Calculated properties

crystal & case & method & remark & log10 of the net rate per site in s⁻¹, ignoring competing reactions (150 °C) & log10 of the net rate per site in s⁻¹, ignoring competing reactions (250 °C) & log10 of the net rate per site in s⁻¹, ignoring competing reactions (350 °C) \\
\hline
a-SiO2 slab with 4.1 surface OH per nm² & reaction O-H* + HfCpCl3 → O-HfCl3* + CpH (HfCpCl3 = trichloro(cyclopentadienyl)hafnium) at a full inhibitor layer of acetic acid (bound by AcOH + OH* → C2H3O2* + H2O; 3.4 per nm²), cell footprint 1.45 nm², gas pressure set to 10 Pa & transition-state theory on optB88-vdW//r2SCAN+rVV10 & not checked against measurements; one patch of a glass that a learned potential made; the slab has a lower form; with estimated vibrations & -18.1 & -15.1 & -13.1 \\